Computed values

crystal	space group	case	theory	change in net magnetic moment per vacancy [μ_B]
Ti2ZnN	Cmcm	neutral N vacancy	r²SCAN	0.89